Q: What does PBEsol give for RhVNb$_{2}$ (Ama2, no. 40)?
A: The density of states within about 0.2 eV of the Fermi level is 0.839 states/eV per atom.

Task: estimate the HSE06 result for InBAl$_{3}$N$_{5}$ (R3m, no. 160).
Answer: theoretical smallest direct gap 2.278 eV

Task: estimate the HISS result for BaSrAsI (R3m).
Answer: bulk modulus 27 GPa

Task: estimate the HSE06 result for SnCa$_{4}$Te$_{5}$ (I4/mmm, no. 139).
Answer: theoretical band gap 1.04 eV